Compound	System	Theory	Remark	Absolute vacuum-level difference between the two surfaces [eV]
a free-standing (100) film of 8 cation layers cut from tetragonal (P42/nmc) Hf0.5Zr0.5O2	indexed on a 3.6 × 3.6 × 5.2 Å cell, Hf and Zr in alternate planes, with 5 H2O taken up on each face per 37 Å² cell	r2SCAN+rVV10	not checked against measurements; some molecules are loosely bound and turn easily; sensitive to the arrangement of H	0.67
a free-standing (011) film of 8 cation layers cut from monoclinic (P21/c) HfO2	with 4 H2O taken up on each face per 37 Å² cell	r2SCAN on r2SCAN+rVV10 geometries	not checked against measurements; some molecules are loosely bound and turn easily; sensitive to the arrangement of H	0.01
m-ZrO2 (100) slab in vacuum (P21/c, 6 cation layers)	HCl adsorbed on both faces, 1 per 28 Å² on each	LDA on r2SCAN+rVV10 geometries	not checked against measurements; sensitive to the arrangement of H	0.00